Task: estimate the rev-vdW-DF2 result for rhombohedral Cd₅SSeTe₃ (space group R3m) (remark: doubtful: the gap is so narrow that the bands may be crossed or inverted).
Answer: calculated smallest direct gap 0.053 eV

Q: What does PBEsol0 give for tetragonal titanium tetrachloride (space group I4̄2m)?
A: The calculated smallest direct gap is 5.633 eV.

Q: What does HSE12s give for rhombohedral InGa₇As₈ (space group R3m) (on the lattice of InGa7P8)?
A: The calculated smallest direct gap is 1.590 eV.

Task: estimate the HSE06 hybrid DFT result for rhombohedral potassium niobate (space group R3m).
Answer: calculated smallest direct gap 4.627 eV